r²SCAN predicts that an O atom (bonded to 2 In and 1 Zn; 3.01 Å from the defect) at an O vacancy (charge +2; the missing O was bonded to 1 In and 2 Zn; nearest metals In at 2.3 Å, Zn at 2.5 Å, Zn at 2.8 Å, Ga at 3.2 Å and Ga at 3.4 Å) in InGaZnO4 (amorphous, low density, 4.75 g/cm³) (remark: such values missed their lab check; a learned potential made the glass) has a quadrupole coupling C_Q of ¹⁷O of -4.46 MHz and a field-gradient asymmetry η of 0.69.